Simulation summary

PBE run on In2GaAlSb4 [P3m1], neutral Sb-on-Ga antisite, 32-atom cell finished: average displacement of first-nearest-neighbor atoms away from the defect site = 0.223 Å, largest atomic shift in the host crystal = 0.251 Å
PBEsol run on CdZn5O6 [R3], neutral Zn vacancy (site 3 of 3), 24-atom cell finished: average displacement of first-nearest-neighbor atoms away from the defect site = 0.247 Å, largest atomic shift in the host crystal = 0.504 Å